[rSCAN] Cu3Rh in Pm-3m, no. 221 (remark: doubtful: it includes the strain energy of another functional's geometry): ΔE_mix vs. Fm-3m Rh and Fm-3m Cu = 37.37 meV per atom
[PET-OMat-S (machine-learned potential)] MoN2Ta in P-6m2, no. 187: volume per atom = 10.6 Å^3/atom
[PBEsol] LaPb2Sn in P4/mmm, no. 123: density ρ = 9.876 g/cm3, average nearest-neighbor distance = 3.418 Å, unit cell dimension a = 4.835 Å, lattice constant c = 4.833 Å, average distance from Pb to its 12 nearest neighbors = 3.419 Å, average distance from Sn to its 12 nearest neighbors = 3.419 Å
[PBEsol] GeMgSr in P-6m2, no. 187: softest optical mode frequency at q = 0 (negative if unstable) = 62.24 cm^-1